Simulation summary

a 4-atom Ni cluster on Si(111), with one CH3 on each top Si atom, lowest form found, unreacted with the surface
functional: rev-vdW-DF2
remark: the same calculation in r2SCAN+rVV10 missed its lab check; an atom lies within the surface; may include a change of the surface itself; includes the cost of raising sunken adatoms to the surface; the flat form isn't level
island binding energy per atom with respect to well-separated adatoms (> 0 if bound): -0.06 eV
energy to remove one atom from the cluster as an isolated adatom: -0.75 eV